formula, symmetry, system, functional, remark, defect formation energy [eV]
triclinic SrI4, P-1, "neutral missing I atom (next to 2 I and 1 Sr), 30-atom supercell, Sr-rich conditions", DFT (r2SCAN), doubtful: it includes the strain energy of another functional's geometry, -0.40